{"formula": "zinc-blende BP", "sg": "F-43m", "case": "+3.38% shear strain between [110] and [001]", "xc": "r²SCAN+D4", "effective mass of electrons [mₑ]": 0.32, "experiment": "unstrained BP (zincblende, F-43m): electron mass 0.67 m_e (300 K)"}
{"formula": "ZB GaAs", "case": "at 1.5 GPa", "xc": "HSE06", "theoretical bandgap energy [eV]": 1.59, "experiment": "GaAs (cubic, F-43m) at ambient pressure: band gap 1.42 eV (direct)"}
{"formula": "NbVCN", "sg": "P3m1, no. 156", "xc": "PBEsol", "elastic modulus C13 [GPa]": 134.0, "elastic modulus C33 [GPa]": 804.8, "elastic modulus C44 [GPa]": 146.6, "isotropically averaged Drude plasma energy [eV]": 4.171, "free-carrier plasma energy in the ab plane [eV]": 4.771, "bare c-axis plasma frequency ωp,c [eV]": 2.580}
{"formula": "ordered Mg0.5Zn0.5O", "sg": "R-3m, no. 166", "case": "+0.8% uniaxial strain along [1-100]", "xc": "PBEsol", "incompressibility [GPa]": 170}
{"formula": "Janus SnSSe", "sg": "P3m1", "case": "+1% biaxial strain in the (0001) plane", "xc": "LDA", "remark": "without LO-TO splitting", "ω_max(Γ) [cm-1]": 299}
{"formula": "B2 ScRu", "sg": "Pm-3m", "xc": "r2SCAN", "room-temperature resistivity [micro-ohm cm]": 6.7}
{"formula": "delta-TiH2", "sg": "Fm-3m, no. 225", "xc": "revPBE", "density of electronic states g(E) within roughly 0.2 eV on either side of the Fermi level [states/eV per atom]": 0.566, "mean Fermi velocity ⟨vF⟩ [10⁵ m/s]": 1.932}
{"formula": "Cu", "sg": "Fm-3m, no. 225", "case": "+2.25% biaxial strain in the (001) plane, other dimensions held", "xc": "GFN1-xTB (tight binding)", "energy difference ΔE with respect to the unstrained lattice [meV/atom]": 6.375, "⟨σ∥⟩ (tension positive) [GPa]": 3.007}